According to PET-MAD-S 1.6 (machine-learned potential), a (110) slab of TiNb2C2 (titanium niobium carbide) in C2/c (4.4 Å slab) has a γ_surf of 3.3 J/m².
At the r2SCAN meta-GGA level, the (110) surface of MnGaB in Cmmm (8.3 Å film) shows an average nearest-neighbor distance of 2.080 Å, a z_max − z_min of the slab's atomic positions of 7.631 Å and a shortest interatomic distance of 1.732 Å.
According to r2SCAN meta-GGA, a (100) slab of Ni-Bi compound NiBi4 in P4/nbm (6.5 Å slab) has a density of states within about 0.2 eV of the Fermi energy of 0.513 states/eV per atom.
According to r2SCAN meta-GGA, chlorine incorporated on the sulfur sublattice in a sheet of Ta2S (tantalum sulfide) (substitution level 1/8) (remark: doubtful) has a WF of 4.6 eV.
According to r2SCAN meta-GGA, a (010) slab of Pd8Zn3P2 (palladium zinc phosphide) in Cmmm (12.7 Å slab) has a density of states within about 0.2 eV of the Fermi energy of 0.234 states/eV per atom.
At the HSE06 hybrid DFT level, Ba substituting for Sr in Sr2CaInN in P4/mmm (1 in 12) shows a density of states within about 0.4 eV of the Fermi energy of 0.639 states/eV per atom.
At the HSEsol level, platinum incorporated on the silver sublattice in Y-Ag-In compound Y4AgIn in P4/mmm (substitution level 1/4) shows a density of states within about 0.4 eV of the Fermi energy of 0.932 states/eV per atom.
At the OFR2 level, a neutral nickel-on-bismuth antisite defect in NiPtBi2O8 (nickel platinum bismuth oxide) in P2/m (24-site supercell) shows a density of states within about 0.4 eV of the Fermi energy of 0.501 states/eV per atom, a spin polarisation of the electronic states near the Fermi level of -7.30 %, a M_tot per cell of 4.265 μB and a largest single-site spin moment (m_max) of 1.233 μB.